Computed values

[HSE] Ra3In2O6 [I4/mmm]: calculated least direct gap = 2.48 eV, calculated band gap with spin-orbit coupling = 1.85 eV, calculated least direct gap with spin-orbit coupling = 2.33 eV
[GW (G0W0@r2SCAN)] Bi3TaO7 [C2221]: calculated least direct gap = 3.67 eV, quasiparticle weight at valence top = 0.76, quasiparticle weight at conduction bottom = 0.81, calculated band gap with spin-orbit coupling = 3.23 eV, calculated least direct gap with spin-orbit coupling = 3.27 eV
[HSE] BaMgZnO3 [No. 63]: calculated least direct gap = 3.95 eV, calculated band gap with spin-orbit coupling = 3.93 eV
[HSE] AgSeS5 [P-1]: calculated least direct gap = 0.93 eV, calculated band gap with spin-orbit coupling = 0.93 eV
[HSE] RbLaW2O8 [No. 12]: calculated least direct gap = 5.24 eV, calculated band gap with spin-orbit coupling = 5.16 eV, calculated least direct gap with spin-orbit coupling = 5.19 eV
[HSE] Rb2KPaSe4 [P2/m]: calculated least direct gap = 2.49 eV, calculated band gap with spin-orbit coupling = 2.00 eV, calculated least direct gap with spin-orbit coupling = 2.29 eV
[HSE] CuPS [Pnma]: calculated least direct gap = 0.73 eV, calculated band gap with spin-orbit coupling = 0.54 eV, calculated least direct gap with spin-orbit coupling = 0.73 eV
[r2SCAN+rVV10] C3H6O2 [No. 62]: calculated least direct gap = 4.30 eV
[HSE] HgPuI3 [No. 2]: calculated least direct gap = 1.67 eV
[r2SCAN+U+rVV10] Tl3WI2Br6 [No. 2]: calculated least direct gap = 0.40 eV, calculated band gap with spin-orbit coupling = 0.17 eV
[HSE] Ag2Se2O7 [No. 14]: calculated least direct gap = 2.26 eV, calculated band gap with spin-orbit coupling = 1.95 eV
[HSE] Rb2LiTiF6 [No. 71]: calculated least direct gap = 3.24 eV